Q: What does optB88-vdW give for Sr4CuAuBi2 intermetallic (space group P4/mmm)?
A: The arithmetic mean of the Voigt and Reuss shear moduli is 21.20 GPa, the Young's modulus (Voigt–Reuss–Hill average) is 53.30 GPa, the elastic constant C11 is 64.02 GPa, the elastic constant C12 is 30.13 GPa, the elastic constant C13 is 15.87 GPa and the elastic constant C33 is 76.93 GPa.